Calculated properties

[DFT-r2SCAN] O6 Rh2 U1 (#136): V/N = 11.8 Å³ per atom
[r2SCAN+rVV10] ordered MoTe₀.₅Se₁.₅ (#156): aa component of the lattice thermal conductivity tensor at 300 K (BTE with r2SCAN force constants) = 38.55 W/(m K), phonon thermal conductivity along b at 300 K from r²SCAN Boltzmann transport calculations = 38.55 W/(m K), lattice thermal conductivity along [001] at 300 K obtained by solving the BTE with r2SCAN force constants = 1.74 W/(m K), r2SCAN BTE mean free path Λ_50 at 50% thermal conductivity accumulation at 300 K = 110.2 nm, directionally averaged lattice thermal conductivity κ_l at 300 K for a monoisotopic composition (Peierls–Boltzmann equation, r2SCAN) = 28.38 W/(m K), r2SCAN BTE 4ph share of heat-carrying phonon scattering at T = 300 K = 2.3 %
[DFT-r2SCAN] Cu2 Ge1 S2 Te2 Zn1 (#5), temperature: 300, carriers: electrons, doping: 19: AMSET-calculated n-type mobility at 300 K along the axis with the second-highest mobility = 1410 cm2/V·s, POP share of the total electron scattering rate at 300 K (pure crystal) = 93 %, Fröhlich scattering rate for electrons in the pristine material at 300 K = 8.4 per ps, μ_e (n = 10¹⁹ cm⁻³, 300 K, AMSET) = 353 cm2/V·s, electrical conductivity at an electron concentration of 10¹⁹ cm⁻³ and 300 K (AMSET) = 565 S/cm, AMSET-calculated best-axis power factor (PF) at 300 K, maximized over electron concentration = 13.0 μW/(cm K²)
[DFT-r2SCAN] La2 Mg1 O12 Sr2 Ti3 (#1): E_f = -3.51 eV per atom
[DFT-r2SCAN] Ga4Al2O9 (C2/m): V/N = 10.1 Å³ per atom
[DFT-r2SCAN] C3 Mn7 (#62): E_f = 0.01 eV per atom [measured: formation enthalpy = -112.2 kJ/mol, or -0.1163 eV/atom (298 K)]
[rev-vdW-DF2] B2 F4 (#14): calculated band gap = 4.93 eV
[DFT-r2SCAN] As4 Se1 Th5(103) surface (#71): work function Φ = 2.92 eV
[optB86b-vdW] H1 Sb2 Ti1 (#160): E_f = -0.25 eV per atom
[DFT-r2SCAN] Ca1 Ni4 O8 (#166): density = 4.34 g/cm3, E_compound − E_competing phases = -22 meV per atom, energy of cohesion = 4.73 eV per atom
[r2SCAN+rVV10] B1 Se1 (#166): E_f = -0.23 eV per atom
[DFT-r2SCAN] Ba1 Cl1 O2 Sb1 (#63): calculated band gap = 3.34 eV
[r2SCAN+rVV10] Cs2Cu2TiSe4 (P42/mcm): density = 5.20 g/cm3, E_compound − E_competing phases = -61 meV per atom, energy of cohesion = 3.99 eV per atom
[DFT-r2SCAN] Ga1 In2 Te4 Tl1 (#23): high-frequency dielectric constant = 11.89, lowest zone-centre optical mode frequency = -20 1/cm, highest phonon frequency at Γ with the non-analytical term correction = 209 1/cm
[DFT-r2SCAN] Na2 O4 Sn1 Zn1 (#10): bulk modulus K = 111 GPa
[DFT-r2SCAN] ordered ZnTe₀.₁₂₅Se₀.₈₇₅(331) surface (#216): surface energy σ = 0.53 J/m²